| Crystal | Space group | Case | Theory | Remark | Result |
|---|---|---|---|---|---|
| Mo₂Nb | P3̄m1, trigonal | (101̄0) face, 7.9-Å-thick slab | WC | doubtful: the cells may differ in a second way, such as a distortion that only some of them made, so their differences needn't come from the stated change | near-Fermi-level density of states (DOS, window half-width ≈ 0.2 eV) 0.968 states/eV per atom |
| SnGe | Pmma, orthorhombic | (001) face, H-capped slab of thickness 18.8 Å | PBE+D3(BJ) | doubtful | near-Fermi-level density of states (DOS, window half-width ≈ 0.2 eV) 0.054 states/eV per atom |
| NiLaSi | I4₁md, tetragonal | (110) face, 5.8-Å-thick slab | LDA | - | near-Fermi-level density of states (DOS, window half-width ≈ 0.2 eV) 0.800 states/eV per atom |
| CsCl-type RuSc | - | (110) face, 9.1-Å-thick slab | PBE | - | near-Fermi-level density of states (DOS, window half-width ≈ 0.2 eV) 1.004 states/eV per atom |
| distorted 1T-NbTe₂ | - | (010) face, 3.6-Å-thick slab | PBEsol | - | near-Fermi-level density of states (DOS, window half-width ≈ 0.2 eV) 0.925 states/eV per atom |
| CuCa₂O₂Cl₂ | I4/mmm, tetragonal | (100) face, 7.6-Å-thick slab | LDA | - | near-Fermi-level density of states (DOS, window half-width ≈ 0.2 eV) 0.321 states/eV per atom |
| MoVN₂ | P3̄m1, trigonal | (101̄0) face, 4.8-Å-thick slab | r2SCAN | - | near-Fermi-level density of states (DOS, window half-width ≈ 0.2 eV) 0.503 states/eV per atom |
| Cu₂Ni₂Co | I4/mmm, tetragonal | (110) face, 6.9-Å-thick slab | PBEsol | - | near-Fermi-level density of states (DOS, window half-width ≈ 0.2 eV) 1.380 states/eV per atom; spin polarisation near the Fermi level -72.66 %; largest on-site spin moment 1.807 μB |
| corundum-type Ti2O3 | R-3c | (0001) surface, 9.3 Å film | r2SCAN | - | near-Fermi-level density of states (DOS, window half-width ≈ 0.2 eV) 1.033 states/eV per atom |
| RuTaN | P4/nmm, tetragonal | (100) face, 7.6-Å-thick slab | PBE | - | near-Fermi-level density of states (DOS, window half-width ≈ 0.2 eV) 0.519 states/eV per atom |
| NbTa₂Ge₆ | C222, orthorhombic | (001) face, 13.6-Å-thick slab | r2SCAN | - | near-Fermi-level density of states (DOS, window half-width ≈ 0.2 eV) 0.610 states/eV per atom |
| ZrTi2N3 | Immm | (010) surface, 8.7 Å film | PBEsol | - | near-Fermi-level density of states (DOS, window half-width ≈ 0.2 eV) 0.467 states/eV per atom |
| CdPb | R-3m | (11-20) surface, 6.8 Å film | PBEsol | - | near-Fermi-level density of states (DOS, window half-width ≈ 0.2 eV) 0.454 states/eV per atom |
| ReMoSe₄ | Cm, monoclinic | ultrathin sheet, 1 monolayer | rev-vdW-DF2 | - | near-Fermi-level density of states (DOS, window half-width ≈ 0.2 eV) 0.428 states/eV per atom |
| TiN | - | (001) face, 8.4-Å-thick slab | WC | - | near-Fermi-level density of states (DOS, window half-width ≈ 0.2 eV) 0.545 states/eV per atom |
| AlNi | R3̄m, rhombohedral | (101̄0) face, 7.0-Å-thick slab | PBE | - | near-Fermi-level density of states (DOS, window half-width ≈ 0.2 eV) 0.526 states/eV per atom |